atomic H adsorbed on Ru(0001) precovered with 2.5 CN per nm², 1.59 nm² cell by rev-vdW-DF2 (remark: this method missed its lab check on clean surfaces; the clean surface's cell may differ in width) → change in adsorption energy from the clean surface (positive if weaker) 0.04 eV
MoBr4 on the (110) surface of molybdenum precovered with 23.2 boron atoms per nm², cell cross-section 1.12 nm^2 by rev-vdW-DF2 (remark: this method missed its lab check on clean surfaces; an adsorbed state may be short-lived; it may split as it lands; it binds differently on the clean surface) → change in adsorption energy from the clean surface (positive if weaker) 5.69 eV